Calculated properties

## triclinic YWO4Br (P-1)
r2SCAN+rVV10 results
formation enthalpy: -2.8 eV per atom